With PBEsol, we obtain for tetragonal C$_2$NTi$_2$V [I4mm, #107] a resistivity–mean free path product in the basal plane of 8.376 10⁻¹⁶ Ω m², a ρ × λ parallel to the c axis of 11.83 10⁻¹⁶ Ω m², a Poisson's ratio (Voigt–Reuss–Hill average) of 0.211, a longitudinal acoustic velocity (polycrystalline average) of 10.26 km/s, a transverse elastic wave velocity in the polycrystal of 6.205 km/s and a Θ$_D$ (elastic) of 971.0 K. Calculations on rocksalt hafnium carbide (12 GPa) with PBEsol yield a unit-cell parameter a of 4.539 Å, a crystallographic density D$_x$ of 13.53 g/cm^3, a mean distance to the closest neighbouring atom of 2.270 Å, a shortest C nearest-neighbour distance of 2.270 Å, a largest C–ligand distance in the first coordination shell of 2.270 Å and a ΔV/V of -4.223 %. Experiment gives HfC (B1 (NaCl), Fm-3m) at ambient pressure a = 4.636 Å (MC_x). Experiment gives HfC (NaCl type, Fm-3m) at ambient pressure a density of 12.67 g/cm³ (X-ray density). Calculations on trigonal NbSiTa [P3m1, #156] with MACE-MPA-0 (machine-learned potential) (remark: without LO-TO splitting) yield a maximum zone-center phonon frequency (no LO-TO splitting) of 304 1/cm. With PBEsol, we obtain for rocksalt strontium sulfide [Fm$\bar{3}$m, #225] an E$_{form}$ of -2.19 eV/atom. When it is measured, the formation enthalpy is -110 kcal/mol (298 K).